Simulation summary

Q: What does DFT (r2SCAN) give for Si2B2O7 [P-31m]?
A: The E_f is -2.56 eV per atom.